Simulation summary

Compound & Functional & Preferred charge state when the Fermi level lies at the middle of the band gap [e] \\
\hline
F adatom on freestanding 1L-WS$_{2}$ (2H, biaxial strain ε = +2%) & r²SCAN+rVV10 & 0.00 \\